First-principles data

With r2SCAN + spin-orbit coupling, we obtain for H2S·2HF (space group P1) a SOC-induced valence-band spin splitting of 0.00 meV and a spin-orbit-induced spin splitting in the conduction band of 0.00 meV. Calculations on intermetallic Mg8NiZn2 (space group C2/m, monoclinic) with r2SCAN yield an electron occupation of the 3d subshell per nickel atom of 9.2, an EF-referenced center of mass of the occupied Ni 3d partial DOS of -1.53 eV, an electron occupation of the 3d subshell per zinc atom of 10 and an EF-referenced center of mass of the occupied Zn 3d partial DOS of -7.54 eV. With r2SCAN, we obtain for barium copper phosphide (BaCu2P4) (space group Fddd, orthorhombic) a fraction of incident sunlight absorbed by an opaque specimen of 61 %, a daylight transmittance of a 10 nm film of 30 %, a width of the photon-energy range with hyperbolic dispersion of 0.00 eV and a mean interband ε″ (800–2500 nm) of 7.0. With r2SCAN, we obtain for intermetallic Ba2MgIn4Sn3 (space group P-4m2, tetragonal) a CIE 1976 lightness of 81, a CIELAB red-green coordinate a* of 2, a CIE b* of -2 and a C* (CIELAB color) of 2. With r2SCAN, we obtain for CoNi3 (space group I4/mmm) an electric field gradient Vzz at Co of -0.96 ×10²¹ V/m², a η of the EFG at Co of 0.00, a Co quadrupolar coupling constant CQ (absolute value) of 9.70 MHz and a frequency of the uppermost Co NQR line of 2.08 MHz. Calculations on intermetallic Mg3Ga (space group I4/mmm, tetragonal) with r2SCAN yield a ρλ product along the least favorable axis of 9.42 ×10⁻¹⁶ Ω m². Calculations on VCrCoGa (space group F-43m) with r2SCAN yield a m(V) of -1.18 Bohr magnetons, a m(Cr) of 2.16 Bohr magnetons and a m(Co) of -0.06 Bohr magnetons. Calculations on Mn2Fe (space group Cm) with r2SCAN yield a Mn 3d projected DOS at the Fermi level (states/eV per Mn atom) of 0.39 and a Fe 3d projected DOS at the Fermi level (states/eV per Fe atom) of 0.49. Calculations on intermetallic V5CrFe2 (space group I4/mmm, tetragonal) with r2SCAN yield an interband contribution to ε2 at 3 eV of 25 and an interband contribution to ε2 at 5 eV of 9.5. Calculations on calcium aluminum tin oxide (Ca2Al2Sn2O9) (space group Pbcn, orthorhombic) with r2SCAN yield an electron effective mass m* of 0.41 mₑ. With r2SCAN, we obtain for Au2O2(SO4) (space group Pc, monoclinic) a volume of 13.5 Å^3/atom. Calculations on LaAuZn2Ge (space group I4mm) with r2SCAN yield an average net Bader charge per La atom of 1.60 e, an average net Bader charge per Au atom of -1.21 e, an average net Bader charge per Zn atom of 0.20 e and an average net Bader charge per Ge atom of -0.79 e.